(10-10) 180° domain wall in wurtzite Al<sub>0.500</sub>Mg<sub>0.250</sub>Hf<sub>0.250</sub>N, IDB* zigzag inversion boundary, a single random decoration of 216 lattice sites by HSE06 on r2SCAN+rVV10 geometries (remark: not checked against measurements) -> domain wall energy per unit area 153 mJ/m², average domain wall migration barrier per unit area for a one-step advance of a flat wall 220 mJ/m²
bare Ru(0001), RuO4 adsorbed on a full inhibitor layer of thiophene (bound by thiophene → C4H4S*; 2.5 per nm²), less one molecule per cell,, 1.57 nm² cell by r2SCAN+rVV10 (remark: not checked against measurements) -> adsorption energy for molecular (undissociated) adsorption, negative if favorable -3.97 eV
Si<sub>4</sub>O<sub>5</sub>N<sub>2</sub> glass, one HF molecule, diffusion bottleneck in a single cell, its center 1.86 Å from the closest atom of the guest-free glass, closest contact d(H–O) = 1.43 Å by transition-state theory on r2SCAN+rVV10 (remark: not checked against measurements; a learned potential made the glass; for the intact gas, which may also react with the glass; the gas reacts beyond the saddle; uncertain by an order of magnitude or more; a real film may be far more permeable) -> log10 P at 200 °C for that cell (dilute-gas permeability P in mol/(m·s·Pa)) -17.9, log10 P at 400 °C for that cell (dilute-gas permeability P in mol/(m·s·Pa)) -17.1, log10 P at 900 °C for that cell (dilute-gas permeability P in mol/(m·s·Pa)) -16.1
cyclo[C(CH3)(SiH2)CHCHCHCH] adsorbed on Si-terminated PtSi(011) (axes b < a < c) by RPBE//rev-vdW-DF2 (remark: the same calculation in rev-vdW-DF2 missed its lab check) -> formation energy relative to CH<sub>4</sub>(g), SiH<sub>4</sub>(g) and H<sub>2</sub>(g) 6.52 eV